- potassium tetrahydroaluminate (KAlH<sub>4</sub>) [P4<sub>2</sub>/nmc]: DFT-HSE06 formation energy from the elements -0.21 eV atom⁻¹; vs measured: KAlH4 (Pnma): formation enthalpy -183.7 kJ/mol (single crystal, 298 K)